First-principles data

rhombohedral LiNiF3 (space group R3c, rhombohedral) by HSE -> spin-alignment-induced bandgap narrowing in HSE06 0.39 eV, HSE06 electronic gap with all magnetic moments aligned parallel 5.97 eV
orthorhombic FeF2 (space group Fddd, orthorhombic) by HSE -> spin-alignment-induced bandgap narrowing in HSE06 0.25 eV, HSE06 electronic gap with all magnetic moments aligned parallel 3.26 eV
Cs2MnSnCl6 (space group Fm-3m) by HSE -> spin-alignment-induced bandgap narrowing in HSE06 0.57 eV, HSE06 electronic gap with all magnetic moments aligned parallel 2.86 eV
CrIBr2 (space group C2/m) by HSE -> spin-alignment-induced bandgap narrowing in HSE06 0.24 eV, HSE06 electronic gap with all magnetic moments aligned parallel 2.32 eV
tetragonal Mg4MnTe4S (space group I-4, tetragonal) by HSE -> spin-alignment-induced bandgap narrowing in HSE06 0.29 eV, HSE06 electronic gap with all magnetic moments aligned parallel 2.93 eV
KFe(SeO4)2 (space group C2/m) by HSE -> spin-alignment-induced bandgap narrowing in HSE06 0.36 eV, HSE06 electronic gap with all magnetic moments aligned parallel 3.49 eV
orthorhombic MnBr2 (space group Pnnm, orthorhombic) by HSE -> spin-alignment-induced bandgap narrowing in HSE06 0.32 eV, HSE06 electronic gap with all magnetic moments aligned parallel 3.70 eV
BiFeF6 (space group R-3) by HSE -> spin-alignment-induced bandgap narrowing in HSE06 0.35 eV, HSE06 electronic gap with all magnetic moments aligned parallel 3.84 eV
tetragonal YCrO4 (space group I4_1/a, tetragonal) by HSE -> spin-alignment-induced bandgap narrowing in HSE06 0.28 eV, HSE06 electronic gap with all magnetic moments aligned parallel 1.91 eV
monoclinic ScVO3 (space group Cc, monoclinic) by HSE -> spin-alignment-induced bandgap narrowing in HSE06 0.42 eV, HSE06 electronic gap with all magnetic moments aligned parallel 2.42 eV
orthorhombic Ni2SiO4 (space group Pnma, orthorhombic) by HSE -> spin-alignment-induced bandgap narrowing in HSE06 0.12 eV, HSE06 electronic gap with all magnetic moments aligned parallel 4.84 eV
Li2Ni3F8 (space group Pmna) by HSE -> spin-alignment-induced bandgap narrowing in HSE06 0.51 eV, HSE06 electronic gap with all magnetic moments aligned parallel 4.97 eV